First-principles data

[transition-state theory on optB88-vdW//r2SCAN+rVV10 (no better than guessing on published processes)] bare Ru(0001) versus methylated amorphous SiO2 (a model of SiOCH), with 2.8 Si-CH3 and 1.4 OH per nm², initial uptake of bis(ethylcyclopentadienyl)ruthenium after the inhibitor hexamethyldisilazane (100 Pa; a layer with a one-molecule gap in each cell wherever it stays, which leaves SiOCH with none), precursor at 10 Pa (remark: r2SCAN+rVV10 missed its lab check on sticking probabilities; first steps on ideal surfaces, not a film's selectivity; one patch of a glass that a learned potential made; the slab may have a lower form; this approach missed its lab check on selectivity; uptake on Ru(0001) may be too high; uptake on SiOCH may be too high): log10 of the uptake rate on Ru(0001) over that on SiOCH (250 °C) = 14.7, log10 of the uptake rate on Ru(0001) over that on SiOCH (350 °C) = 12.4